Compound; Space group; System; Method; Peak figure of merit with electrons at 900 K for the lattice scaled from 300 K
Ag2O3Pd; R32; temperature: 300; derived from AMSET without the carriers' screening of phonons (r2SCAN's bands fitted to HSE06's, with spin-orbit coupling), and from the phonons' Boltzmann equation (r2SCAN); 2.06